formula  symmetry  case  theory  remark  average volume per atom [Å3/atom]
Cs₃FeF₆  #225  -  PBE+U  -  22.3
CaZnSSe  #156  -  PBE  -  27.6
LuIn₂Ga  #123  -  PBEsol  -  21.4
In₂Ga₃As₅  #160  -  PBE  -  26.1
Nb₈C₃N₅  #38  -  PBEsol  -  10.9
PbMg₂Se₃  #164  -  PET-MAD-S 1.6 (machine-learned potential)  -  23.4
Ge₂SeTe  #166  -  PET-OMat-S (machine-learned potential)  -  24.9
Si₅GeN₈  #9  -2.4% [100] uniaxial strain  PBEsol  -  10.7
GaAl₃N₄  #215  -  r2SCAN  -  10.7
TiSiC₂  #186  +3% equibiaxial strain in (0001)  PBEsol  -  11.9
RuCoIrSi₆  #107  -  MACE-MPA-0 (machine-learned potential)  -  14.5
Li₇Mg  #187  +2.4% equibiaxial strain in (0001)  LDA  doubtful: the k-mesh, or the interpolation on it, may be too coarse  19.5
Hf₅NbN₆  #164  +1% equibiaxial strain in (0001)  r2SCAN  -  11.5
MgCdZn₂S₄  #156  -1.5% [112̄0] uniaxial strain  PBE  -  22.2
Ni4SiGe3  Pm  -  SevenNet-l3i5 (machine-learned potential)  -  13.2
MoAsF  R3m  +0.75% uniaxial strain along [1-100]  LDA  -  15.4